Calculated properties

With PBEsol, we obtain for He hopping between interstitial positions in ZrSiO₄ in I4₁/amd (path: the lowest for long-range travel along one line, charge 0) (remark: not checked against measurements) an activation barrier for hopping of 0.05 eV, a migration volume (positive if pressure raises the barrier) of 0.2 Å³, a biaxial strain sensitivity of the activation energy for migration, (001) plane, tension positive of -10 meV/% and a strain derivative of the migration barrier for uniaxial stress along [100] (tensile strain positive) of -5 meV/%.